{"compound": "RbGd2Cl7", "space_group": "Cmmm", "method": "r2SCAN", "K0 [GPa]": 32}
{"compound": "NiSi3P4", "space_group": "I-42m", "method": "PBE", "K0 [GPa]": 103}
{"compound": "VCo4Be5", "space_group": "P4/mmm", "method": "r2SCAN", "K0 [GPa]": 195}
{"compound": "hexagonal AlPt2K", "space_group": "P63/mmc, hexagonal", "method": "r2SCAN", "K0 [GPa]": 38}